{"compound": "monoclinic ordered ZnGa₀.₅Al₁.₅O₄", "space_group": "Cm, monoclinic", "system": "-4.5% equibiaxial strain in (010), other strain components zero", "method": "LDA", "strain energy E_s [meV/atom]": 65.67, "average in-plane stress (tensile positive) [GPa]": -25.66}
{"compound": "orthorhombic ordered In₀.₅Ga₀.₅As₀.₅Sb₀.₅", "space_group": "Pmm2, orthorhombic", "system": "+1.6% equibiaxial strain in (100), other strain components zero", "method": "GGA-PBEsol", "strain energy E_s [meV/atom]": 5.508, "average in-plane stress (tensile positive) [GPa]": 1.944}
{"compound": "tetragonal Ba₃ZrTi₂O₉ (barium zirconium titanium oxide)", "space_group": "P4/mmm, tetragonal", "system": "under +3% shear between [100] and [001]", "method": "r²SCAN", "strain energy E_s [meV/atom]": 4.288, "shear component of the stress tensor [GPa]": 3.404}
{"compound": "rhombohedral LiF₂H", "space_group": "R-3m, rhombohedral", "system": "+2% (0001) biaxial strain", "method": "PBE+D3(BJ)", "strain energy E_s [meV/atom]": 1.716, "average in-plane stress (tensile positive) [GPa]": 1.574}
{"compound": "orthorhombic ordered In₀.₅Al₀.₅Sb", "space_group": "Pmn2₁, orthorhombic", "system": "+1.5% (100) biaxial strain", "method": "SevenNet-l3i5 (machine-learned potential)", "strain energy E_s [meV/atom]": 3.001, "average in-plane stress (tensile positive) [GPa]": 0.967}
{"compound": "cubic CaMgRb₂F₆ (calcium magnesium rubidium fluoride)", "space_group": "Fm-3m, cubic", "system": "-0.5% strain applied along the [001] axis", "method": "PET-OMat-S (machine-learned potential)", "strain energy E_s [meV/atom]": 0.124, "uniaxial stress (tension positive) [GPa]": -0.485}
{"compound": "monoclinic ordered Hf₀.₂₅Zr₀.₂₅Ti₀.₅O₂", "space_group": "Pm, monoclinic", "system": "-1% (001) biaxial strain", "method": "MACE-MPA-0+D3(BJ) (machine-learned potential)", "strain energy E_s [meV/atom]": 2.030, "average in-plane stress (tensile positive) [GPa]": -2.766}
{"compound": "Ba4Hf3ZrS12", "space_group": "P-1", "system": "-2% uniaxial strain along [001]", "method": "PET-OMat-S+D3(BJ) (machine-learned potential)", "strain energy E_s [meV/atom]": 3.499, "uniaxial stress (tension positive) [GPa]": -2.352}
{"compound": "tetragonal CuO (copper oxide)", "space_group": "P4₂/mmc, tetragonal", "system": "+0.8% (001) biaxial strain", "method": "PET-MAD-S 1.6 (machine-learned potential)", "strain energy E_s [meV/atom]": 0.776, "average in-plane stress (tensile positive) [GPa]": 1.474}
{"compound": "Nb4As3P", "space_group": "C2", "system": "-0.8% biaxial strain in the (010) plane", "method": "PET-MAD-S 1.6+D3(BJ) (machine-learned potential)", "strain energy E_s [meV/atom]": 2.148, "average in-plane stress (tensile positive) [GPa]": -2.547}
{"compound": "tetragonal PbBaZr₂O₆ (lead barium zirconium oxide)", "space_group": "P4/mmm, tetragonal", "system": "+2% strain along the [100] axis, no transverse cell relaxation", "method": "GGA-PBEsol", "strain energy E_s [meV/atom]": 5.024, "uniaxial stress (tension positive) [GPa]": 5.771}
{"compound": "ordered MoS₀.₅Se₁.₅", "system": "two-dimensional (2D) nanosheet, uniaxial strain of +2% in the sheet plane, transverse to the shortest primitive vector, no Poisson relaxation", "method": "GFN1-xTB (tight binding)", "strain energy E_s [meV/atom]": 3.058, "uniaxial stress (tension positive) [N/m]": 1.486}